In (indium) (space group I4_1/amd); DFT (LDA); DOS near E_F (about ±0.2 eV): 0.541 states/eV per atom; ⟨v_F⟩: 12.73 10⁵ m/s
HfWN2 (space group P-6m2), (10-10) biaxial strain, ε = -1%; DFT-PBE; DOS near E_F (about ±0.2 eV): 0.184 states/eV per atom; ⟨v_F⟩: 2.864 10⁵ m/s